{"formula": "CaCo2Ge2", "sg": "Fmmm", "xc": "DFT (r2SCAN)", "density of states within about 0.4 eV of the Fermi level [states/eV per atom]": 0.467, "highest zone-centre vibration of the computed cell [cm⁻¹]": 305.0}
{"formula": "monoclinic GaAl₂Pt₃Y₆", "sg": "C2, monoclinic", "xc": "DFT (PBEsol)", "density of states within about 0.4 eV of the Fermi level [states/eV per atom]": 0.821, "shear modulus (Hill average) [GPa]": 28.36, "Young's modulus (Hill average) [GPa]": 76.49, "highest zone-centre vibration of the computed cell [cm⁻¹]": 300.7, "energy of mixing from Y2PtAl and Y2PtGa in the Amm2 structure [meV/atom]": -2.533, "Poisson's ratio (Hill average)": 0.349}